DFT results

| formula | symmetry | case | theory | remark | result |
|---|---|---|---|---|---|
| trigonal InGa3Al2P6 | P3m1 | - | GFN1-xTB (tight binding) | - | lowest zone-centre optic mode frequency (negative when imaginary) 39.50 cm⁻¹ |
| zinc-blende ZnO | - | uniaxial ε_[110] = -2.4%, ε⊥ = 0 | CHGNet 0.3.0 (machine-learned potential) | - | lowest zone-centre optic mode frequency (negative when imaginary) 344.3 cm⁻¹ |
| tetragonal In5N2As3 | I-4m2 | - | r2SCAN meta-GGA | doubtful | lowest zone-centre optic mode frequency (negative when imaginary) 41.39 cm⁻¹ |
| MgCu2GeTeSe3 | Cm | - | PET-OMat-S+D3(BJ) (machine-learned potential) | - | lowest zone-centre optic mode frequency (negative when imaginary) 41.09 cm⁻¹ |
| tetragonal HfZrV2Ge2 | I4mm | with the lattice vectors of HfZrNb2Ge2 | r2SCAN meta-GGA | - | lowest zone-centre optic mode frequency (negative when imaginary) 100.4 cm⁻¹ |
| rhombohedral ordered Ge0.5Si0.5C | R3m | -0.5% [0001] uniaxial strain | r2SCAN meta-GGA | - | lowest zone-centre optic mode frequency (negative when imaginary) 175.6 cm⁻¹; directionally averaged lattice thermal conductivity κL at 300 K 198.2 W/mK; phonon thermal conductivity perpendicular to the c-axis at 300 K 228.3 W/mK; c-axis κ_lat at 300 K 138.1 W/mK; mean phonon thermal conductivity κph at 300 K, excluding phonon-isotope scattering 261.4 W/mK |
| orthorhombic Al3B2As5 | Imm2 | -1.5% biaxial strain parallel to (100) | HSE06 hybrid DFT | - | lowest zone-centre optic mode frequency (negative when imaginary) 79.71 cm⁻¹ |
| triclinic BeInAlTeSe3 | P1 | pressure: 6 GPa | DFT (PBEsol) | - | lowest zone-centre optic mode frequency (negative when imaginary) 64.80 cm⁻¹; mean high-frequency relative permittivity 8.327; zero-frequency electronic refractive index (directional average) 2.886 |